Crystal, Case, Method, Remark, Result
tetragonal P42/nmc HfO₂ with Ce substituting 6.25% of the cations, "film constrained in plane to the (111) net of the polar phase, biaxially strained by 0%, own lowest-energy orientation, alloy modeled by one Hf₃₀Ce₂O₆₄ SQS", r2SCAN+rVV10, this method missed its lab check; functionals disagree widely, "⟨ε^S⟩, static relative permittivity 77.7; out-of-plane static dielectric constant (constant strain, fourfold axis ~55° from the surface normal) 88.4; minimum principal value of the static relative permittivity tensor at fixed strain 18.3; second-largest principal static permittivity at constant strain 88.6; maximum principal static dielectric constant, strain-clamped 126.1"
tetragonal (P42/nmc) ZrO₂ co-doped with 12.5 at.% Y and 12.5 at.% Nb (cation basis), "fully relaxed, single Zr₂₄Y₄Nb₄O₆₄ SQS", DFT-r2SCAN, the same calculation in r2SCAN+rVV10 missed its lab check, "⟨ε^S⟩, static relative permittivity 37.4; minimum principal value of the static relative permittivity tensor at fixed strain 22.4; second-largest principal static permittivity at constant strain 44.1; maximum principal static dielectric constant, strain-clamped 45.8"
"Hf₀.₅Zr₀.₅O₂, tetragonal, S.G. P42/nmc", "film constrained in plane to the (001) net of the polar phase, biaxially strained by +1%, own lowest-energy orientation, alloy modeled by one Hf₁₆Zr₁₆O₆₄ SQS", DFT-PBEsol, the same calculation in r2SCAN+rVV10 missed its lab check; functionals disagree widely, "⟨ε^S⟩, static relative permittivity 105.2; static κ normal to the film at fixed strain, in-plane fourfold axis 139.5; minimum principal value of the static relative permittivity tensor at fixed strain 18.3; second-largest principal static permittivity at constant strain 138.7; maximum principal static dielectric constant, strain-clamped 158.8"
Mg-doped monoclinic Hf₀.₅Zr₀.₅O₂ (P21/c) with Mg on 6.25% of cation sites and charge-compensating vacancies on 3.12% of O sites, "film constrained in plane to the (001) net of the polar phase, biaxially strained by +2%, own lowest-energy orientation, alloy modeled by one Hf₁₅Zr₁₅Mg₂O₆₂ SQS", DFT (LDA), not checked against measurements, "⟨ε^S⟩, static relative permittivity 17.6; static out-of-plane κ at fixed strain, long and twofold axes in the film plane 19.3; orientationally averaged ε∞ 4.97; minimum principal value of the static relative permittivity tensor at fixed strain 15.4; second-largest principal static permittivity at constant strain 18.1; maximum principal static dielectric constant, strain-clamped 19.3"